First-principles data

1. monoclinic ordered KHg₀.₅Cd₀.₅F₃ [P2₁/c]: r2SCAN volume 16.7 Å³ per atom